Calculated properties

Formula; System; Functional; Remark; Activation barrier from the adsorbed reactant [eV]
reaction Ni(dmap)2* → Ni(dmap)* + dmap* on Ni/Si-terminated NiSi(111) precovered with 3.9 CH3 per nm²; 1.54 nm² cell, dmap: 1-dimethylamino-2-propoxide; rev-vdW-DF2; "this method missed its lab check on clean surfaces' barriers; a bond is so stretched that an adsorbate may be little more than its pieces; the barrier may be far too high, as the path may not begin at the reactant's lowest pose; the saddle has no imaginary mode on a rigid slab; the layer rearranges into a higher form than its reference, and a lower one may exist; DFT didn't follow the whole path"; 2.15